ordered W0.75Mo0.25O3 [P4, tetragonal], +1% strain applied along the [001] axis by PBEsol -> average transverse strain -0.176 %